First-principles data

| Compound | Symmetry | Case | Functional | Result |
|---|---|---|---|---|
| orthorhombic Ba2CaPd3O6 | Fmmm, no. 69 | T = 300 K | r2SCAN meta-GGA | median speed (heat carriers along the best direction) 1.7 km/s; median lifetime (heat carriers along the best direction) 3.2 ps |
| monoclinic Ca6SiN2 | C2/m, no. 12 | - | r2SCAN+rVV10 | electrons per atom (filled shells, Si 3p) 4.3; band centre from the valence band top (filled shells, Si 3p) -1.30 eV; electrons per atom (filled shells, N 2p) 4.9; band centre from the valence band top (filled shells, N 2p) -2.18 eV |
| tetragonal Sr5Si2P | I4/mcm, no. 140 | - | r2SCAN meta-GGA | energy of formation -0.69 eV per atom |
| hexagonal zinc monoxide | P6_3mc, no. 186 | H_i defect, in the growth environment that most promotes this defect | r2SCAN with HSE06 band edges | formation energy with Fermi level at valence band top (charge +1) -0.76 eV |